Computed values

α-cristobalite SiO2(101) with 4.9 single silanols per nm², O atom (in C2H6InO3; bonded to 2 O) of the adsorbed product of the step O-InMe2* + O3 → O-InMe(OOOMe)* (earlier: InMe3 binds at O-H and loses Me as CH4), coverage 0.61 per nm² by r2SCAN+rVV10 (remark: the product may have lower forms) → shortest O–O bond 1.43 angstrom, max. O-O bond distance 1.47 angstrom, height h above the top non-H atom of the adsorbate-free slab 2.8 angstrom